Computed values

Within HSE, W on In's site in bixbyite In2O3 (Ia-3) (in its lowest form at each charge) (remark: not checked against measurements) is found to have a change in formation energy at a hydrostatic volume change of -1.5% (charge +3, Fermi level at the valence band top) of 20 meV, a change in formation energy at a hydrostatic volume change of +1.5% (charge +3, Fermi level at the valence band top) of -24 meV, a change in formation energy at -2% biaxial strain in the (001) plane in the most favourable orientation (charge +3, Fermi level at the valence band top) of 111 meV, a change in formation energy at +2% biaxial strain in the (001) plane in the most favourable orientation (charge +3, Fermi level at the valence band top) of 15 meV, a change in formation energy at -1% strain under uniaxial stress along [110] in the most favourable orientation (charge +3, Fermi level at the valence band top) of 18 meV and a change in formation energy at +1% strain under uniaxial stress along [110] in the most favourable orientation (charge +3, Fermi level at the valence band top) of -3 meV.